When uranium iridium antimonide (UIrSb) (space group F4̄3m, no. 216) is calculated with DFT-PBEsol, the θ_D from the mean sound velocity is 205.8 K.
We ran OFR2 on ZrTaSe2Te2 (space group P-3m1) (at 1.5 GPa) and found that its DOS near E_F (about ±0.2 eV) is 0.477 states/eV per atom.
When barium zinc silicide (BaZn₂Si) (space group P6₃/mmc, no. 194) is calculated with DFT-r2SCAN, the DOS near E_F (about ±0.2 eV) is 0.529 states/eV per atom.
We ran DFT (LDA) on TaF₃Cl (space group Pm3̄m, no. 221) and found that its compression modulus is 174 GPa.
When La₂GeI₂ (space group R3̄m, no. 166) (at a pressure of 8 GPa) is calculated with DFT-HSE06, the computed direct band gap is 0.295 eV.
We ran DFT-r2SCAN on the Ba-Au-In compound Ba₂AuIn₇ (space group P4̄m2, no. 115) and found that its D_calc is 7.239 g cm⁻³, its ⟨d_NN⟩ is 3.067 angstrom, its unit-cell edge length a is 4.969 angstrom, its length of lattice vector c is 11.85 angstrom and its avg. NN distance at the Au site (4 neighbors) is 2.869 angstrom.
We ran DFT-r2SCAN on Y₄As₃Bi (space group Cmmm, no. 65) (with the lattice vectors of Y₄Sb₃Bi) and found that its ⟨d_NN⟩ is 3.079 angstrom and its avg. NN distance at the As site (6 neighbors) is 3.093 angstrom.
We ran rigid-ion Morse (force field) on magnesium scandium aluminum oxide (Mg₂Sc₃AlO₈) (space group R3̄m, no. 166) (remark: without LO-TO splitting) and found that its top zone-centre optical mode is 792 1/cm.